Simulation summary

DFT (r2SCAN) predicts that an O atom (bonded to 1 In and 3 Zn; 2.81 Å from the defect) at an O vacancy (charge +2; the missing O was bonded to 1 In, 1 Ga and 1 Zn; nearest metals In at 1.8 Å, Zn at 2.1 Å, Ga at 2.5 Å, Zn at 2.8 Å and Zn at 3.1 Å) in low-density a-InGaZnO4 model with ρ = 5.24 g·cm⁻³ (remark: such values missed their lab check; a learned potential made the glass; includes a lasting rearrangement of the glass) has an oxygen-17 quadrupolar coupling C_Q of 1.78 MHz and an EFG asymmetry parameter η of 0.73.